{"compound": "bare (100)-oriented silicon surface with asymmetric dimers in a primitive (2×2) pattern", "system": "O atom (bonded to C) of intact adsorbed COS, adsorption density 0.85 nm⁻²", "method": "HSE06 ΔSCF on r²SCAN+rVV10 geometries", "remark": "its lab check passed, but had no case like this; partly dissociated, with a bond stretched by over 18%; less sure, as electrons probably drifted into a level that the hole pulls down", "O 1s XPS peak position on a binding-energy scale zeroed at the adsorbate-free surface's vacuum level and calibrated with one measured line [eV]": 536.22}
{"compound": "aqueous [CuF2(OH)(H2O)]⁻", "system": "square planar, doublet", "method": "ωB97M-V/SMD//B3LYP-D4 with no outer waters", "smallest Wiberg bond order among the Cu–F bonds": 0.21, "highest copper–fluorine Wiberg bond order": 0.23, "Cu–hydroxido Wiberg BO": 0.31, "Wiberg index of the copper–water bond": 0.14}
{"compound": "gas-phase reaction La(NH2)3 → La(NH2)2 + NH2", "method": "r²SCAN-D4//PBE0-D3(BJ)", "remark": "not checked against measurements", "reaction enthalpy for bond cleavage at 298 K [kJ/mol]": 374.4}
{"compound": "zinc oxide", "space_group": "No. 186", "system": "wurtzite-type, stretched along [0001] with transverse and shear stresses relaxed to zero", "method": "r2SCAN", "min. phonon freq. (15% tensile strain, small-supercell q-points, excl. Γ acoustic modes, imaginary if < 0) [THz]": 2.15}
{"compound": "interstitial O in amorphous In-Zn oxide (In:Zn = 5:1)", "system": "at a site where it rests at charge 0 as a peroxide ion, with O bonded to In at 2.19 Å, In at 2.26 Å, In at 2.37 Å, and O bonded to In at 2.18 Å, Zn at 2.20 Å, In at 2.23 Å", "method": "r2SCAN", "remark": "a learned potential made the glass; not checked against measurements, and a related check on crystals missed; the RPA puts such levels lower in energy; one site in one model", "transition level (0/2-) below E_c [eV]": 0.42}
{"compound": "aqueous Al-N scission with OH⁻ as the etching species (Al(OH)2(H2O)-NHAl(OH)2(H2O) cluster for AlN)", "system": "3 additional explicit water molecules, 1 M etchant, hydrolysis", "method": "B3LYP-D4/C-PCM", "remark": "this method missed its lab check; the metal has fewer neighbors than in many solids, so may react far more easily than its film; the metal may hold too few waters; ωB97M-V's barriers on metals are below measured ones; forms with a further bridge, which can be much lower, were left out", "free-energy increase ΔG at 25 °C between the two states identified by ωB97M-V as setting the barrier [kJ/mol]": 57.6}
{"compound": "isolated neutral As–Ru atom pair", "system": "zero of energy at infinitely separated atoms, lowest electronic state obtained", "method": "scalar-relativistic CCSD(T)", "remark": "not checked against measurements", "interaction energy at a separation of 1.6 Å [eV]": 6.106, "interaction energy at a separation of 1.8 Å [eV]": -0.405, "interaction energy at a separation of 2 Å [eV]": -2.256}
{"compound": "low-density a-InGaZnO4 model with ρ = 4.75 g·cm⁻³", "system": "H atom (neighbours Zn at 1.78 Å (which has 4 O), In at 1.84 Å (4 O); nearest O at 2.58 and 2.61 Å) at an O vacancy holding two H (charge 0; as two H on metals; the missing O was bonded to 2 In and 1 Zn; nearest metals In at 2.1 Å, In at 2.5 Å, Zn at 2.5 Å, Zn at 2.6 Å and Zn at 3.7 Å)", "method": "LAK on r²SCAN geometries", "remark": "such values missed their lab check, which had only other elements; a learned potential made the glass", "²H C_Q [MHz]": 0.046, "η_Q": 0.69}
{"compound": "monoclinic HfO2(010) between Mo(110) electrodes", "system": "Hf atom (bonded to 5 O at 2.05 to 2.30 Å and 2 Mo at 3.13 to 3.42 Å; 2.8 Å into the monoclinic HfO2(010) from the electrode's outer plane) in a stack", "method": "PBEsol ΔSCF on r²SCAN geometries", "remark": "atoms' shifts narrowly missed their lab check; one small model of the interface; a final state screened by an electron from the metal, up to 1 eV under the poorly screened one; the oxide's binding energies are probably too high", "E_B^F(Hf 4f, solid) − E_B^V(Hf 4f, HfF4 gas) [eV]": -9.00}
{"compound": "baddeleyite (zirconium dioxide)", "system": "Cr_i diffusion, path: the lowest for long-range travel along one line, charge +3", "method": "r2SCAN", "remark": "a rival form or path lies close; not checked against measurements", "ΔV_m (> 0 if the migration barrier rises under compression) [Å3]": 4.1}
{"compound": "amorphous Si3N4 with 4.3 NH2 and 4.3 NH per 100 Å² of surface", "system": "MoOF4 adsorbed, 1.16 nm² periodic slab model", "method": "transition-state theory on HSE06-D3(BJ)//r²SCAN+rVV10", "remark": "not checked against measurements; an electron probably moves on adsorption; one patch of a glass that a learned potential made; the slab has a lower form", "E_a(molecular desorption, 250 °C) in the Arrhenius rate law [eV]": 1.49, "log10 of the molecular desorption rate constant in s⁻¹ at 150 °C": -0.7, "log10 of the molecular desorption rate constant in s⁻¹ at 250 °C": 2.7, "log10 of the molecular desorption rate constant in s⁻¹ at 350 °C": 5.0, "log10 of the molecular desorption rate constant in s⁻¹ at 450 °C": 6.6}
{"compound": "bare Ru(0001)", "system": "reaction Hf(NMe2)4 → C8H23HfN4* + H* (by C-H scission; Hf(NMe2)4 = tetrakis(dimethylamido)hafnium) at a full inhibitor layer of 2,2,6,6-tetramethyl-3,5-heptanedione (enol) (bound by Hthd → C11H19O2* + ½ H2; 1.9 per nm²), 1.57 nm² cell, gas at 10 Pa", "method": "transition-state theory on optB88-vdW//r²SCAN+rVV10", "remark": "not checked against measurements; a product has no bond to the surface, and might desorb; with estimated vibrations", "log10 k_r (reverse reaction, k_r in s⁻¹) at 250 °C": 8.4}
{"compound": "Br in place of one Al atom 2.1 Å below the Al/Ru-terminated RuAl(110) surface", "method": "BEEF-vdW on rescaled rev-vdW-DF2 geometries", "remark": "the same calculation in rev-vdW-DF2 missed its lab check on pure metals", "Br-for-Al substitutional energy with μ(Br) = E(HBr, gas) − ½E(H2, gas) and μ(Al) = E(solid Al) per atom [eV]": 4.71, "E_seg (vs. equivalent site 4.2 Å deep, negative when this site is preferred) [eV]": -0.01}
{"compound": "CH3O overlayer on tetragonal WSi2(112) with Si termination", "system": "periodic surface cell of 1.24 square nanometres", "method": "r²SCAN+rVV10//rev-vdW-DF2", "remark": "not checked against measurements; the surface itself rearranges", "adlayer energy of formation normalized per adsorbate, 5.6 adsorbates per nm², reference gases CH4, H2O and H2 [eV]": -0.25, "adlayer energy of formation normalized per adsorbate, 6.4 adsorbates per nm², reference gases CH4, H2O and H2 [eV]": -0.20, "adlayer energy of formation normalized per adsorbate, 7.2 adsorbates per nm², reference gases CH4, H2O and H2 [eV]": -0.12, "adlayer energy of formation normalized per adsorbate, 8.0 adsorbates per nm², reference gases CH4, H2O and H2 [eV]": -0.05, "adlayer energy of formation normalized per adsorbate, 9.6 adsorbates per nm², reference gases CH4, H2O and H2 [eV]": 0.17}
{"compound": "gaseous Al(N(CH3)2)3", "method": "ωB97X-D3(BJ)", "μ [D]": 0.00}
{"compound": "rock-salt magnesium oxide", "system": "Pd replacing Mg, lowest formation energy configuration for each q", "method": "DD-r²SCAN", "remark": "not checked against measurements", "relaxation volume (charge state +1, electron reservoir at the VBM) [Å3]": 3.3, "relaxation volume at charge +1, Fermi level at the bottom of the conduction band [Å3]": 13.7}
{"compound": "the gas-phase reaction AuCl(C2H4) → AuCl + C2H4", "method": "r²SCAN-D4//PBE0-D3(BJ)", "remark": "this method missed its lab check", "reaction enthalpy for bond cleavage at 298 K [kJ/mol]": 219.9}
{"compound": "H⁻ production by DEA to gas-phase CH3CCl3 with CCl3CH2 as the neutral fragment", "system": "parent molecule: 1,1,1-trichloroethane", "method": "CCSD(T)//ωB97X-D3(BJ)", "remark": "not checked against measurements", "reaction threshold energy from thermochemistry at 0 K [eV]": 3.68}
{"compound": "β-ZrF4(100)", "system": "reaction Zr(Me2amd)* + 3 F* → Zr vacancy + ZrF3(Me2amd)(g) (Me2amd = N,N'-dimethylacetamidinate) at a top Zr atom (originally bonded to 6 F), 1.54 nm² cell", "method": "ωB97M-V//r²SCAN+rVV10", "remark": "not checked against measurements", "energy to desorb the etch product [eV]": 4.15}
{"compound": "bare α-Al2O3(0001)", "system": "surface Al atom (bonded to 3 O, and to O of the adsorbate; 0.3 Å above the adsorbate-free surface's top heavy atom) beside reacted hexafluoroacetylacetone (enol) (split into C5HF6O2 (on Al) and H (on O)), coverage 0.73 per nm²", "method": "HSE06 ΔSCF on r²SCAN+rVV10 geometries", "remark": "its lab check passed, but had no case like this; other products may be lower", "Al 2p3/2 binding energy shift relative to the substrate peak [eV]": 0.30}
{"compound": "gas-phase reaction MoBr5 + SiH4 → MoHBr4 + SiH3Br", "method": "r²SCAN-D4//PBE0-D3(BJ)", "remark": "not checked against measurements", "molar enthalpy of reaction, Δ_rH_m, at 298 K [kJ/mol]": -13.6}
{"compound": "gas-phase reaction Mg(NiPr2)2 → MgH(NiPr2) + iPrN=CMe2", "method": "transition-state theory on ωB97M-V//PBE0-D3(BJ)", "remark": "not checked against measurements; the saddle lies below the separated products", "log10(k∞/s⁻¹) at 200 °C": -0.4, "log10(k∞/s⁻¹) at 300 °C": 2.0, "log10(k∞/s⁻¹) at 400 °C": 3.7}
{"compound": "W(110) (clean surface)", "system": "C atom (in C2H5; bonded to 2 H and C, and to 3 W of the surface) of reacted GaEt3 (split into C4H10Ga (on W) and C2H5 (on W)), adsorption density 0.88 nm⁻²", "method": "r²SCAN ΔSCF on r²SCAN+rVV10 geometries", "remark": "not checked against measurements; other products may be lower", "core-level C 1s binding-energy shift (relative to C bonded to 2 H, C and Ga in gaseous GaEt3, after adding the adsorbate-free surface's work function) [eV]": 0.42, "initial-state part of the C 1s shift (relative to C bonded to 2 H, C and Ga in gaseous GaEt3, after adding the adsorbate-free surface's work function) [eV]": 3.36, "final-state (screening) part of the C 1s shift (relative to C bonded to 2 H, C and Ga in gaseous GaEt3, after adding the adsorbate-free surface's work function) [eV]": -2.94}
{"compound": "Cu2O (bulk)", "space_group": "Pn-3m", "system": "etch reaction 1/2 Cu2O(s) + Hhfac(g) → Cu(hfac)(g) + 0.5 H2O(g)", "method": "rev-vdW-DF2//r²SCAN+rVV10", "remark": "only r2SCAN+rVV10 has a lab check's verdict", "ΔE_rxn per atom removed (overall reaction) [eV]": 1.53}